First-principles data

Q: What does HSE06 hybrid DFT give for a two-dimensional crystal of YI$_{3}$ (lattice parameters set to SbI$_{3}$ values)?
A: The calculated energy band gap is 4.1 eV.

Task: estimate the PBEsol0 result for ordered Cd$_{0.75}$Zn$_{0.25}$S$_{0.25}$Se$_{0.75}$ [R3m].
Answer: calculated energy band gap 2.2 eV